DFT results

Calculations on MoIr3 [P63/mmc] with PBEsol + SOC yield an energy below which phonons contribute half of the electrical resistivity at 77 K of 18 meV.
Calculations on holes in SnHgSe [P3m1] with r2SCAN + SOC (remark: The undoped crystal's own electrons and holes change the coefficient by 10 μV/K or more up to 10²⁰ per cm³ at 300 K, up to 10²¹ at 600 K and up to 10²¹ at 900 K, and the second set's often at heavier doping and lower temperature too. Those values, of which some even have their sign reversed, hang on the overlap, and on giving electrons and holes the same relaxation time. r2SCAN can close a real gap. HSE06 gives these bands no gap) yield a thermopower S with 1e+18 carriers/cm³ at 600 K of -25 uV/K, a thermopower S with 1e+19 carriers/cm³ at 600 K of -24 uV/K, a thermopower S with 1e+20 carriers/cm³ at 600 K of -16 uV/K and a thermopower S with 1e+21 carriers/cm³ at 600 K of 39 uV/K.